compound	space group	system	theory	result	lab value
ordered Mg1.5Zn0.5Au	P4/mmm, tetragonal	Hg_Au defect, substitution level 1/16	DFT-r2SCAN	lattice constant a 3.334 Å; lattice constant c 9.487 Å; mean distance from the doped site to its 14 nearest neighbours 3.058 Å; change in volume per atom 0.728 %	-
Nb5Ba2O9	P4/mmm, tetragonal	Ta_Ba defect, substitution level 1/4	DFT-PBEsol	lattice constant a 4.162 Å; lattice constant c 12.06 Å; change in volume per atom -0.402 %	-
VRb2F4	I4/mmm, tetragonal	-	DFT-r2SCAN	lattice constant a 4.158 Å; lattice constant c 13.83 Å	-
SrTe	P6_3/mmc, hexagonal	-	DFT-HSE06	lattice constant a 4.655 Å; lattice constant c 8.099 Å; density 4.703 g/cm³; mean distance to the nearest neighbour 3.365 Å; shortest distance between two atoms 3.365 Å	SrTe (rock-salt, Fm-3m): density 4.83 g/cm³